DFT results

MS1 run on NbW2VSi4 (space group No. 25) (remark: doubtful: it includes the strain energy of another functional's geometry) finished: ΔH_f = -0.04 eV atom⁻¹
HSE06 run on ZrAuGa (space group P63mc) finished: ΔH_f = -0.70 eV atom⁻¹
HSE06 run on Cd3SbBr2Cl (space group Pm) finished: ΔH_f = -0.76 eV atom⁻¹
LAK run on PbSn3Ge2Si2 (space group No. 5) (remark: doubtful: it includes the strain energy of another functional's geometry) finished: ΔH_f = 0.18 eV atom⁻¹
r2SCAN run on Ga3Ni2CoZr3 (space group No. 189) finished: ΔH_f = -0.62 eV atom⁻¹
r2SCAN run on NaGeSb (space group No. 186) finished: ΔH_f = -0.25 eV atom⁻¹
PET-MAD-S 1.6 (machine-learned potential) run on Al2Cd3MgCa6 (space group No. 107) finished: ΔH_f = -0.27 eV atom⁻¹
PET-OMAD-S (machine-learned potential) run on AlZn3Mg2 (space group No. 166) finished: ΔH_f = -0.10 eV atom⁻¹
HSE06 run on AlIn3Te6 (space group No. 146) finished: ΔH_f = -0.35 eV atom⁻¹
optB86b-vdW run on Pt7Cu (space group Fm-3m) finished: ΔH_f = -0.07 eV atom⁻¹
LDA run on Rh2CaBaGe2 (space group No. 99) finished: ΔH_f = -0.74 eV atom⁻¹
LDA run on BeCs2O2 (space group No. 139) finished: ΔH_f = -1.91 eV atom⁻¹
r2SCAN run on Si3Ge5 (space group R3m) finished: ΔH_f = 0.01 eV atom⁻¹
SevenNet-l3i5 (machine-learned potential) run on InB4N5 (space group No. 119) finished: ΔH_f = -0.63 eV atom⁻¹
r2SCAN run on Li2Mg2SbBi (space group No. 99) finished: ΔH_f = -0.55 eV atom⁻¹
PBEsol run on Pd3CuSc4 (space group No. 123) finished: ΔH_f = -0.75 eV atom⁻¹